Calculated properties

[r²SCAN with HSE06 band edges] CuAlGeS4 [No. 82], Si_Al, under the most favorable growth conditions for the defect: formation energy in the +1 charge state with the Fermi level at the valence band maximum = -0.77 eV, formation energy in the -1 charge state with the Fermi level at the valence band maximum = 3.75 eV, formation energy in the -2 charge state with the Fermi level at the valence band maximum = 6.53 eV, formation energy in the -3 charge state with the Fermi level at the valence band maximum = 9.44 eV
[r²SCAN+rVV10] BaCuS3 [No. 4], (100) slab, outermost layer Cu, subsurface 2 S: work function φ = 3.87 eV
[r²SCAN with HSE06 band edges] Cu2In2SeS3 [No. 5], F_Se, under the most favorable growth conditions for the defect (remark: further charges may be stable): E_form (E_F at midgap) = 0.89 eV
[r²SCAN+rVV10 with HSE06 band edges] Mg3Te2Se [No. 9], Te_Se: unpaired electron number in the q = +1 state = 1, unpaired electron number in the q = 0 state = 0.00
[r²SCAN with HSE06 band edges] YZnAsO [No. 129], V_Zn, under the most favorable growth conditions for the defect (remark: further charges may be stable): formation energy in the +2 charge state with the Fermi level at the valence band maximum = 1.88 eV, formation energy in the 0 charge state with the Fermi level at the valence band maximum = 1.41 eV, formation energy in the -2 charge state with the Fermi level at the valence band maximum = 1.48 eV
[r²SCAN+rVV10 on a learned potential's paths] bismuthinite (Bi2S3), Bi vacancy diffusion, ion charge: 3, path: the easiest: activation energy for migration = 1.41 eV
[r²SCAN+rVV10] Pb2CdO2Cl2 [No. 12], (001) slab, outermost layer Cl, subsurface Pb, from the bulk band edges: ionization potential = 5.92 eV
[r2SCAN] Cu0.746Ag0.254 [No. 225], random substitutional alloy: volume per atom = 13.0 Å³ per atom